Computed values

Crystal  Space group  Method  Remark  Result
hexagonal Cu4InBi  P-6m2  PBE+D3(BJ)  -  density of states within about 0.2 eV of the Fermi level 0.320 states/eV per atom
trigonal RuCoPtSi6  P3m1  PW91  -  density of states within about 0.2 eV of the Fermi level 0.360 states/eV per atom
rock-salt strontium telluride  -  PBEsol  without LO-TO splitting  highest zone-center phonon 119 cm-1
tetragonal GaSbP2  P-4m2  PET-OMat-S (machine-learned potential)  -  lowest optical phonon at the zone centre (negative if imaginary) 59.28 cm⁻¹